Relaxed structures from a DFT study of these cases:
- cleavage on the (11-20) plane of Ti2AlC (P63/mmc); MAX-phase structure
- the (11-20) surface of Ti2AlC (P63/mmc); MAX-phase structure, cut between atomic planes 1.53 Å apart, with Ti, Al and C outermost on both sides

They can include metastable forms, forms that only their symmetry keeps from distorting, and reference structures, such as a clean host or a free molecule. Many lattices were held, and may come from another functional. Learned potentials proposed many of the starting structures, and made any amorphous part.

A slab (16 Al, 16 C and 32 Ti atoms), relaxed in r2SCAN with the first 16 atoms held:
64
Lattice="5.2908 0 0 0 13.7123 0 0 0 23.2" pbc="T T F"
C 0 0 10.832
Ti 1.764 1.145 10.832
Al 3.527 3.428 10.832
Ti 1.764 5.711 10.832
C 0 6.856 10.832
Ti 3.527 8.001 10.832
Al 1.764 10.284 10.832
Ti 3.527 12.567 10.832
C 2.645 0 12.359
Ti 4.409 1.145 12.359
Al 0.882 3.428 12.359
Ti 4.409 5.711 12.359
C 2.645 6.856 12.359
Ti 0.882 8.001 12.359
Al 4.409 10.284 12.359
Ti 0.882 12.567 12.359
C 2.645 0 6.314
Ti 4.266 1.156 6.325
Ti 4.266 5.7 6.325
C 2.645 6.856 6.314
Ti 1.025 8.013 6.325
Ti 1.025 12.556 6.325
Al 0.574 3.428 6.763
Al 4.717 10.284 6.763
C 0 0 7.689
C 0 6.856 7.689
Ti 1.755 1.146 7.792
Ti 1.755 5.71 7.792
Ti 3.536 8.002 7.792
Ti 3.536 12.566 7.792
Al 3.368 3.428 7.854
Al 1.923 10.284 7.854
C 2.645 0 9.313
Ti 4.423 1.158 9.285
Ti 4.423 5.698 9.285
C 2.645 6.856 9.313
Ti 0.868 8.014 9.285
Ti 0.868 12.554 9.285
Al 0.879 3.428 9.474
Al 4.412 10.284 9.474
Al 3.524 3.428 13.717
Al 1.767 10.284 13.717
C 0 0 13.879
Ti 1.777 1.158 13.907
Ti 1.777 5.698 13.907
C 0 6.856 13.879
Ti 3.514 8.014 13.907
Ti 3.514 12.554 13.907
Al 0.723 3.428 15.337
Al 4.568 10.284 15.337
Ti 4.401 1.146 15.4
Ti 4.401 5.71 15.4
Ti 0.89 8.002 15.4
Ti 0.89 12.566 15.4
C 2.645 0 15.502
C 2.645 6.856 15.502
Al 3.219 3.428 16.428
Al 2.072 10.284 16.428
C 0 0 16.877
Ti 1.621 1.156 16.866
Ti 1.621 5.7 16.866
C 0 6.856 16.877
Ti 3.67 8.013 16.866
Ti 3.67 12.556 16.866

A slab (16 Al, 16 C and 32 Ti atoms), relaxed in r2SCAN with the first 24 atoms held:
64
Lattice="5.2908 0 0 0 13.7123 0 0 0 24.7" pbc="T T F"
C 0 0 10.832
Ti 1.764 1.145 10.832
Al 3.527 3.428 10.832
Ti 1.764 5.711 10.832
C 0 6.856 10.832
Ti 3.527 8.001 10.832
Al 1.764 10.284 10.832
Ti 3.527 12.567 10.832
C 2.645 0 12.359
Ti 4.409 1.145 12.359
Al 0.882 3.428 12.359
Ti 4.409 5.711 12.359
C 2.645 6.856 12.359
Ti 0.882 8.001 12.359
Al 4.409 10.284 12.359
Ti 0.882 12.567 12.359
C 0 0 13.887
Ti 1.764 1.145 13.887
Al 3.527 3.428 13.887
Ti 1.764 5.711 13.887
C 0 6.856 13.887
Ti 3.527 8.001 13.887
Al 1.764 10.284 13.887
Ti 3.527 12.567 13.887
Ti 4.254 1.108 6.338
Ti 4.254 5.748 6.338
C 2.646 6.938 6.286
Ti 1.047 8.048 6.344
Ti 1.047 12.521 6.344
C 2.646 13.63 6.286
Al 0.569 3.428 6.742
C 5.273 6.922 7.688
C 5.273 13.646 7.688
Ti 1.745 1.119 7.774
Al 3.345 3.428 7.835
Ti 1.745 5.737 7.774
Ti 3.495 8.059 7.83
Ti 3.495 12.509 7.83
Al 1.719 10.284 7.907
Ti 4.413 1.145 9.266
Ti 4.413 5.711 9.266
C 2.643 6.865 9.307
Ti 0.859 7.997 9.306
Ti 0.859 12.571 9.306
C 2.643 13.703 9.307
Al 4.424 10.284 9.381
Al 0.873 3.428 9.455
Al 4.556 10.284 15.091
Al 0.773 3.428 15.319
Ti 4.396 1.15 15.404
Ti 4.396 5.707 15.404
C 2.654 6.871 15.52
Ti 0.886 8.022 15.481
Ti 0.886 12.546 15.481
C 2.654 13.697 15.52
Al 2.272 10.284 16.469
Al 3.301 3.428 16.556
Ti 1.645 1.21 16.83
Ti 1.645 5.646 16.83
C 0.012 0.093 16.899
C 0.012 6.764 16.899
Ti 3.757 8.023 16.901
Ti 3.757 12.545 16.901
Al 5.261 10.284 17.567

A slab (16 Al, 16 C and 32 Ti atoms), relaxed in r2SCAN with the first 24 atoms held:
64
Lattice="5.2908 0 0 0 13.7123 0 0 0 24.7" pbc="T T F"
C 0 0 10.832
Ti 1.764 1.145 10.832
Al 3.527 3.428 10.832
Ti 1.764 5.711 10.832
C 0 6.856 10.832
Ti 3.527 8.001 10.832
Al 1.764 10.284 10.832
Ti 3.527 12.567 10.832
C 2.645 0 12.359
Ti 4.409 1.145 12.359
Al 0.882 3.428 12.359
Ti 4.409 5.711 12.359
C 2.645 6.856 12.359
Ti 0.882 8.001 12.359
Al 4.409 10.284 12.359
Ti 0.882 12.567 12.359
C 0 0 13.887
Ti 1.764 1.145 13.887
Al 3.527 3.428 13.887
Ti 1.764 5.711 13.887
C 0 6.856 13.887
Ti 3.527 8.001 13.887
Al 1.764 10.284 13.887
Ti 3.527 12.567 13.887
C 2.6 6.9 6.275
Ti 4.232 5.76 6.357
Ti 1.054 8.074 6.385
Al 0.278 3.395 6.983
C 5.26 6.937 7.692
Ti 1.598 1.136 7.839
Ti 1.705 5.742 7.781
Ti 3.478 8.039 7.834
C 0 13.642 7.814
Ti 3.674 12.486 7.888
Al 3.185 3.479 8.043
Al 1.881 10.27 8.061
Ti 4.413 1.178 9.221
C 2.65 13.696 9.211
Ti 4.412 5.715 9.266
C 2.633 6.855 9.31
Ti 0.854 7.99 9.313
Ti 0.88 12.554 9.314
Al 4.47 10.266 9.382
Al 0.809 3.418 9.547
Al 4.482 10.274 15.172
Al 0.821 3.41 15.337
C 2.658 -0.001 15.409
Ti 4.437 1.133 15.406
Ti 4.41 5.698 15.404
C 2.64 6.84 15.508
Ti 0.878 8.034 15.497
Ti 0.879 12.571 15.452
Al 3.41 3.414 16.657
Al 2.106 10.335 16.676
Ti 1.617 5.63 16.831
Ti 1.813 1.183 16.885
C 0 6.786 16.905
Ti 3.693 7.992 16.88
Ti 3.586 12.598 16.938
C 0.031 0.081 17.026
Al 5.013 10.251 17.736
Ti 4.237 1.217 18.333
C 2.691 0.044 18.444
Ti 1.059 12.616 18.361

A slab (16 Al, 16 C and 32 Ti atoms, net moment 4.6 μB), relaxed in r2SCAN with the first 16 atoms held:
64
Lattice="5.2908 0 0 0 13.7123 0 0 0 23.2" pbc="T T F"
C 0 0 10.832
Ti 1.764 1.145 10.832
Al 3.527 3.428 10.832
Ti 1.764 5.711 10.832
C 0 6.856 10.832
Ti 3.527 8.001 10.832
Al 1.764 10.284 10.832
Ti 3.527 12.567 10.832
C 2.645 0 12.359
Ti 4.409 1.145 12.359
Al 0.882 3.428 12.359
Ti 4.409 5.711 12.359
C 2.645 6.856 12.359
Ti 0.882 8.001 12.359
Al 4.409 10.284 12.359
Ti 0.882 12.567 12.359
C 2.645 0 6.319
Ti 4.316 1.105 6.28
Ti 4.316 5.751 6.28
C 2.645 6.856 6.319
Ti 0.975 7.961 6.28
Ti 0.975 12.608 6.28
Al 0.561 3.428 6.769
Al 4.729 10.284 6.769
C 0 0 7.717
C 0 6.856 7.717
Ti 1.758 1.146 7.787
Al 3.373 3.428 7.839
Ti 1.758 5.711 7.787
Ti 3.532 8.002 7.787
Al 1.917 10.284 7.839
Ti 3.532 12.567 7.787
C 2.645 0 9.31
Ti 4.418 1.162 9.291
Ti 4.418 5.694 9.291
C 2.645 6.856 9.31
Ti 0.873 8.019 9.291
Ti 0.873 12.55 9.291
Al 0.881 3.428 9.476
Al 4.41 10.284 9.476
Al 3.527 3.428 13.716
Al 1.764 10.284 13.716
C 0 0 13.882
Ti 1.772 1.162 13.901
Ti 1.772 5.694 13.901
C 0 6.856 13.882
Ti 3.519 8.019 13.901
Ti 3.519 12.55 13.901
Ti 4.404 1.146 15.405
Al 0.728 3.428 15.353
Ti 4.404 5.711 15.405
Ti 0.887 8.002 15.405
Al 4.563 10.284 15.353
Ti 0.887 12.567 15.405
C 2.645 0 15.474
C 2.645 6.856 15.474
Al 3.207 3.428 16.422
Al 2.084 10.284 16.422
C 0 0 16.872
Ti 1.67 1.105 16.912
Ti 1.67 5.751 16.912
C 0 6.856 16.872
Ti 3.62 7.961 16.912
Ti 3.62 12.608 16.912
